Simulation summary

Q: What does PBE give for a titanium-for-zirconium substitution in AuBe5-type ZrNi5 (F-43m, No. 216) (substitution level 1/4) (remark: doubtful)?
A: The average DOS within approximately ±0.4 eV of the Fermi level is 1.146 states/eV per atom, the spin polarization ratio near the Fermi energy is -16.01 % and the net spin magnetisation per cell is 1.948 μB.

Q: What does PBE give for monoclinic CsSrI2Cl (Pm, No. 6)?
A: The mean Cl–neighbor distance (2 nearest neighbors) is 2.835 Å and the mean I–neighbor distance (2 nearest neighbors) is 3.280 Å.

Q: What does PBE give for a (0 1 0) slab of orthorhombic Hf3ZrO8 (Immm, No. 71) (10.3 Å slab)?
A: The mean NN distance is 2.026 Å, the slab thickness d between the centres of the outermost atoms is 9.492 Å and the smallest interatomic separation is 1.973 Å.

Q: What does AM05 give for a (1 0 0) slab of monoclinic HZO (HfZrO4) (P21, No. 4) (10.1 Å slab)?
A: The E_surf is 1.81 J/m2.